[PBEsol, from the optical spectrum] Pd2 Si2 Y1 in I4/mmm, wavelength: 800, thickness: 10: intraband plasma energy ħω_p = 5.43 eV
[r²SCAN+rVV10, from the optical spectrum] Nb4 Pd1 Tc3 in Im-3m: intraband plasma energy ħω_p = 5.29 eV
[r²SCAN+rVV10, from the optical spectrum] Au1 Ti2 V1 in P4_2/mmc: intraband plasma energy ħω_p = 2.89 eV
[r²SCAN, from the optical spectrum] Ac1 Bi1 Sb2 Th2 in P-3m1, wavelength: 633, thickness: 10: intraband plasma energy ħω_p = 3.92 eV
[r²SCAN, from the optical spectrum] antiperovskite Sc3SnC: intraband plasma energy ħω_p = 3.01 eV
[r²SCAN+rVV10, from the optical spectrum] Ir2 Se2 Y7 in Imm2: intraband plasma energy ħω_p = 1.45 eV
[PBEsol, from the optical spectrum] Ca1 Ga7 in Fm-3m, wavelength: 633, thickness: 10: intraband plasma energy ħω_p = 8.09 eV
[r²SCAN, from the optical spectrum] Ca1 Pd2 Sr2 in R-3: intraband plasma energy ħω_p = 2.30 eV